First-principles data

Compound	Symmetry	Case	Method	Remark	Surface energy [J/m²]
Mg3Te2Se	Cc	(22-1) surface	r²SCAN+rVV10	-	0.6
Ga3O3(PO4)	R3m	(31-42) face	r²SCAN+rVV10	may be polar	1.7
(110) Pb2TeO5 surface	C2/c	-	r²SCAN	-	0.4
(110) Cd3ZnTe4 surface	P-43m	-	r²SCAN+rVV10	-	0.4
(01-1) In2SiS3 surface	P-1	-	r²SCAN+rVV10	-	0.2
(100) Ti3O4 surface	I4/mmm	-	r²SCAN	-	1.1
Ni2TiO4	Fd-3m	(311) surface	r²SCAN+U	may be polar	1.9
(102) HgBeS2 surface	I-42d	-	r²SCAN	-	0.4
(011) La8V7WO32 surface	P1	-	r²SCAN	-	0.6
wurtzite ZnO	P63mc	(10-10) surface	r²SCAN+U	-	1.1
Hf3Cu3N	Fd-3m	(111) surface	r²SCAN	-	2.0
(041) HfPtZn2 surface	Cmcm	-	r²SCAN	-	1.5
(11-1) LaCuS2 surface	P2_1/c	-	r²SCAN	-	0.5
HgGa4As4Se	R3m	(11-23) surface	r²SCAN+rVV10	-	0.8
(20-21) Ti2GeC MAX phase surface	-	-	r²SCAN+rVV10	-	2.3
(-111) YIn24Al7N32 surface	P1	-	r²SCAN	-	1.5